SnB4O7 (Pmn21), (110) surface, ending in O over Sn, from the bulk band edges by r2SCAN => electron affinity 2.4 eV
TlBe2(BO3)F2(0001) surface (R32), terminated by a half layer of Tl, with F beneath, from the bulk band edges by HSE06 => electron affinity 1.0 eV
SiSeS(20-1) surface (C2/m), S-terminated, with Se beneath, from the bulk band edges by r2SCAN+rVV10 => electron affinity 3.7 eV
C20H26O16Zn2(1-10) surface (P-1), terminated by CH2O (out of CH3O2), with C2H2 beneath, from the bulk band edges by HSE06 => electron affinity 2.9 eV
Ag2CdGeS4 (Pna21), (110) surface, ending in S over Ag3GeS, from the bulk band edges by HSE06 => electron affinity 4.6 eV
CuFeCr4S8(311) surface (F-43m), terminated by S (out of 3 S), with Cr, 3 S, S and Cu beneath, from the bulk band edges by r2SCAN => electron affinity 5.6 eV
ordered Hg0.5Cd0.5Se(100) surface (Pmn21), HgCdSe2-terminated, with HgCdSe2 beneath, from the bulk band edges by r2SCAN+rVV10 => electron affinity 5.5 eV
Ag2SnTeSe2 (Cmc21), (110) surface, ending in half a plane of Se over Ag, from the bulk band edges by HSE06 => electron affinity 5.0 eV
Ca2MnTa2O8(100) surface (C2/c), terminated by a half layer of Mn, with O beneath, from the bulk band edges by HSE06 => electron affinity 1.4 eV
Ba3TiO5(101) surface (I4/mcm), terminated by a half layer of O, with O and Ba beneath, from the bulk band edges by r2SCAN => electron affinity 1.1 eV
anti-Ruddlesden–Popper Ca4As2O(103) surface (I4/mmm), terminated by a half layer of Ca, with As beneath, from the bulk band edges by r2SCAN => electron affinity 0.6 eV
HoFeO3 (Pnma), (001) surface, ending in O over 2 O and Ho, from the bulk band edges by HSE06 (remark: 4f levels left out) => electron affinity 2.4 eV
ordered MgTe0.5S0.5(110) surface (I-42d), Mg-terminated, with TeS beneath, from the bulk band edges by r2SCAN+rVV10 => electron affinity 3.0 eV
RbPSe6(010) surface (Pca21), Se-terminated, with Se and 2 Se beneath, from the bulk band edges by HSE06 => electron affinity 3.4 eV
SrSi7N10 (Pc), (010) surface, ending in N over Sr, 2 Si and 2 N, from the bulk band edges by r2SCAN => electron affinity 0.8 eV
La2AgP2O(010) surface (C2/m), La2AgP2O-terminated, with La2AgP2O beneath, from the bulk band edges by r2SCAN => electron affinity 3.1 eV